{"compound": "Mo-site Mg at the commensurate tetragonal MoSi₂(110)/TiN(111) heterointerface, Ti-terminated on the TiN side", "system": "substituting on the most open Mo site, one solute atom per 0.71 nm², matched at 4:9 surface cells, rotated by 0.1°, TiN strained by 0.9% and 0.6%", "method": "r²SCAN", "remark": "not checked against measurements; an idealized interface, with no sites tried inside the TiN", "segregation energy from a substitutional site in bulk MoSi2 (negative if bound) [eV]": -1.36}